DFT results

When O on N's site next to a vacancy of N in β-Si3N4 in P63/m (on the N site with 3 Si neighbours at a mean 1.73 Å and the N site with 3 Si neighbours at a mean 1.74 Å, net spin 0 μB at charge 0 and 1 μB at charge -1, in a metastable form at charge 0) is calculated with r2SCAN meta-GGA (remark: from an extrapolated curve; such barriers missed their lab check, and real ones can be far lower), the classical activation energy for electron capture at charge 0, from the CC diagram is 0.39 eV.
When Tc incorporated on the Si sublattice (Tc_Si) in quartz (silica) in #154 (M_tot = 4 μ_B at q = -1, M_tot = 3 μ_B at q = -2) is calculated with r2SCAN meta-GGA (remark: such barriers missed their lab check, and real ones can be far lower), the classical activation energy for electron capture at charge -1, from the CC diagram is 0.11 eV and the nonradiative electron capture barrier in the Marcus approximation, charge state -1 before capture is 0.11 eV.
We ran DD-r2SCAN on Pt on Si's site next to interstitial Li in diamond cubic Si in Fd-3m (net spin 0 μB at charge +1 and 1 μB at charge 0) (remark: the spin is unsure; from an extrapolated curve; such barriers missed their lab check, and real ones can be far lower) and found that its classical activation energy for electron capture at charge +1, from the CC diagram is 1.11 eV.
We ran DD-r2SCAN on S on the Zn site (S_Zn) in zinc-blende ZnS in #216 (M_tot = 1 μ_B at q = +1, M_tot = 0 μ_B at q = 0) (remark: the carrier changes its orbital on the way; from an extrapolated curve; such barriers missed their lab check, and real ones can be far lower) and found that its classical hole capture barrier at charge 0 from the configuration coordinate diagram is 0.06 eV.
When Be on Al's site next to a vacancy of N in wurtzite AlN in P63mc (net spin 0 μB at charge 0 and 1 μB at charge -1) is calculated with DD-r2SCAN (remark: from an extrapolated curve; such barriers missed their lab check, and real ones can be far lower), the classical activation energy for electron capture at charge 0, from the CC diagram is 0.01 eV.
When C incorporated on the O sublattice (C_O) in monoclinic zirconia (O site surrounded by 3 Zr atoms averaging 2.09 Å away, m_tot(q = +2) = 2 μB, m_tot(q = +1) = 1 μB, q = +2 not in its ground-state configuration) is calculated with HSE06 hybrid DFT (remark: one charge is never the lowest (negative U); the host also self-traps holes; such barriers missed their lab check, and real ones can be far lower), the classical hole capture barrier at charge +1 from the configuration coordinate diagram is 0.77 eV and the Marcus barrier for valence-band hole capture by the +1 charge state is 0.79 eV.
We ran r2SCAN meta-GGA on Ga on Al's site next to interstitial H in α-Al2O3 in R-3c (net spin 1 μB at charge -2 and 0 μB at charge -3, in a metastable form at charge -3) (remark: the pair isn't bound at some charges; one charge would lose its carrier to a band; such barriers missed their lab check, and real ones can be far lower) and found that its classical activation energy for electron capture at charge -2, from the CC diagram is 0.42 eV.
When a vacancy of O next to interstitial H in HfZrO4 in Pc (on the O site with 2 Hf + 1 Zr neighbours at a mean 2.11 Å, net spin 0 μB at charge +3 and 1 μB at charge +2) is calculated with HSE06 hybrid DFT (remark: one charge is never the lowest (negative U); the pair isn't bound at some charges; from an extrapolated curve; such barriers missed their lab check, and real ones can be far lower), the classical activation energy for electron capture at charge +3, from the CC diagram is 0.13 eV.
When Mg on In's site next to a vacancy of In in bixbyite In2O3 in Ia-3 (on the In site with 6 O neighbours at a mean 2.18 Å and the In site with 6 O neighbours at a mean 2.19 Å, net spin 0 μB at charge -2 and 1 μB at charge -3, in a metastable form at charge -2) is calculated with HSE06 hybrid DFT (remark: one charge is never the lowest (negative U); a lower electronic state was found; the pair isn't bound at some charges; one vibration describes it poorly; the host also self-traps holes; such barriers missed their lab check, and real ones can be far lower), the classical hole capture barrier at charge -3 from the configuration coordinate diagram is 0.06 eV.
When the In–H complex (In_Hf–H_i) in monoclinic hafnium oxide (overall spin moment 1 μB when the defect charge is -1, 0 μB when it is -2, metastable arrangement when it is -1) is calculated with HSE06 hybrid DFT (remark: one charge is never the lowest (negative U); the pair isn't bound at some charges; from an extrapolated curve; such barriers missed their lab check, and real ones can be far lower), the classical activation energy for electron capture at charge -1, from the CC diagram is 0.04 eV.
When Cd on Ga's site next to Zn on Ga's site in wurtzite GaN in P63mc (net spin 2 μB at charge 0 and 1 μB at charge -1) is calculated with r2SCAN meta-GGA (remark: depends on the cell's size; from an extrapolated curve; such barriers missed their lab check, and real ones can be far lower), the classical hole capture barrier at charge -1 from the configuration coordinate diagram is 0.00 eV.
We ran HSE06 hybrid DFT on Co incorporated on the Ge sublattice (Co_Ge) in rutile germanium dioxide in #136 (overall spin moment 2 μB when the defect charge is -1, 3 μB when it is -2, metastable arrangement when it is -1) (remark: a lower electronic state was found; such barriers missed their lab check, and real ones can be far lower) and found that its classical activation energy for electron capture at charge -1, from the CC diagram is 0.00 eV, its nonradiative electron capture barrier in the Marcus approximation, charge state -1 before capture is 0.00 eV and its Marcus barrier for valence-band hole capture by the -2 charge state is 0.59 eV.
When Ni on La's site in hexagonal La2O3 in P-3m1 (net spin 2 μB at charge -1 and 1 μB at charge -2, in a metastable form at charge -2) is calculated with r2SCAN meta-GGA (remark: it has rearranged away from the named sites; one vibration describes it poorly; the carrier changes its orbital on the way; from an extrapolated curve; such barriers missed their lab check, and real ones can be far lower), the classical activation energy for electron capture at charge -1, from the CC diagram is 0.00 eV.
When S on As's site next to interstitial H in zinc-blende GaAs in F-43m (net spin 0 μB at charge +2 and 1 μB at charge +1, in a metastable form at charge +2) is calculated with HSE06 hybrid DFT (remark: one charge is never the lowest (negative U); the pair isn't bound at some charges; such barriers missed their lab check, and real ones can be far lower), the classical hole capture barrier at charge +1 from the configuration coordinate diagram is 0.03 eV and the Marcus barrier for valence-band hole capture by the +1 charge state is 0.01 eV.
We ran HISS on Hf on Ga's site next to a vacancy of Ga in β-Ga2O3 in C2/m (on the Ga site with 4 O neighbours at a mean 1.84 Å and the Ga site with 4 O neighbours at a mean 1.84 Å, net spin 2 μB at charge 0 and 1 μB at charge -1) (remark: it has rearranged away from the named sites; one charge is never the lowest (negative U); the host also self-traps holes; from an extrapolated curve; such barriers missed their lab check, and real ones can be far lower) and found that its classical hole capture barrier at charge -1 from the configuration coordinate diagram is 0.26 eV.
When Ni incorporated on the Zn sublattice (Ni_Zn) in cubic zinc telluride (M_tot = 2 μ_B at q = 0, M_tot = 1 μ_B at q = -1) is calculated with HSE06 hybrid DFT (remark: from an extrapolated curve; such barriers missed their lab check, and real ones can be far lower), the classical hole capture barrier at charge -1 from the configuration coordinate diagram is 1.11 eV.
We ran HSE06 hybrid DFT on N incorporated on the O sublattice (N_O) in bixbyite yttrium oxide (overall spin moment 1 μB when the defect charge is +4, 2 μB when it is +3, metastable arrangement when it is +3) (remark: it has rearranged away from the named sites; one charge is never the lowest (negative U); a lower electronic state was found; the host also self-traps holes; such barriers missed their lab check, and real ones can be far lower) and found that its classical hole capture barrier at charge +3 from the configuration coordinate diagram is 0.91 eV and its Marcus barrier for valence-band hole capture by the +3 charge state is 0.78 eV.
We ran HISS on vanadium (V, which isn't a vacancy) on Si's site next to a vacancy of Si in 4H-SiC in P63mc (on the hexagonal site of Si and the quasi-cubic site of Si, net spin 1 μB at charge 0 and 2 μB at charge -1) (remark: the same atoms are lower as another defect; the spin is unsure; may be a broken-symmetry spin state; such barriers missed their lab check, and real ones can be far lower) and found that its classical activation energy for electron capture at charge 0, from the CC diagram is 2.23 eV, its nonradiative electron capture barrier in the Marcus approximation, charge state 0 before capture is 1.61 eV and its Marcus barrier for valence-band hole capture by the -1 charge state is 2.31 eV.
We ran r2SCAN meta-GGA on a Ti-site vacancy (V_Ti) in anatase titanium dioxide in #141 (overall spin moment 1 μB when the defect charge is -1, 0 μB when it is -2, metastable arrangement when it is -1) (remark: one charge is never the lowest (negative U); such barriers missed their lab check, and real ones can be far lower) and found that its classical activation energy for electron capture at charge -1, from the CC diagram is 0.02 eV.
We ran HSE06 hybrid DFT on Cu on Ti's site in tetragonal SrTiO3 in I4/mcm (net spin 0 μB at charge +1 and 1 μB at charge 0) (remark: a lower electronic state was found; depends on the cell's size; may include a distortion of the host itself; such barriers missed their lab check, and real ones can be far lower) and found that its classical activation energy for electron capture at charge +1, from the CC diagram is 0.37 eV, its nonradiative electron capture barrier in the Marcus approximation, charge state +1 before capture is 0.42 eV, its classical hole capture barrier at charge 0 from the configuration coordinate diagram is 0.07 eV and its Marcus barrier for valence-band hole capture by the 0 charge state is 0.08 eV.
We ran r2SCAN meta-GGA on Cr incorporated on the Si sublattice (Cr_Si) in sinoite (disilicon dinitride oxide) (M_tot = 3 μ_B at q = -1, M_tot = 4 μ_B at q = -2) (remark: such barriers missed their lab check, and real ones can be far lower) and found that its classical activation energy for electron capture at charge -1, from the CC diagram is 0.00 eV and its nonradiative electron capture barrier in the Marcus approximation, charge state -1 before capture is 0.00 eV.
When Ti incorporated on the Zn sublattice (Ti_Zn) in zinc-blende ZnSe (M_tot = 0 μ_B at q = +2, M_tot = 1 μ_B at q = +1) is calculated with r2SCAN meta-GGA (remark: such barriers missed their lab check, and real ones can be far lower), the classical activation energy for electron capture at charge +2, from the CC diagram is 1.11 eV, the nonradiative electron capture barrier in the Marcus approximation, charge state +2 before capture is 1.21 eV, the classical hole capture barrier at charge +1 from the configuration coordinate diagram is 0.00 eV and the Marcus barrier for valence-band hole capture by the +1 charge state is 0.00 eV.
When the In–vacancy complex (In_Zn–V_O) in zincite (zinc oxide) (overall spin moment 0 μB when the defect charge is +3, 1 μB when it is +2, metastable arrangement when it is +2) is calculated with r2SCAN meta-GGA (remark: one charge is never the lowest (negative U); the pair isn't bound at some charges; one vibration describes it poorly; one charge would lose its carrier to a band; from an extrapolated curve; such barriers missed their lab check, and real ones can be far lower), the classical activation energy for electron capture at charge +3, from the CC diagram is 0.00 eV, the nonradiative electron capture barrier in the Marcus approximation, charge state +3 before capture is 0.00 eV and the Marcus barrier for valence-band hole capture by the +2 charge state is 0.29 eV.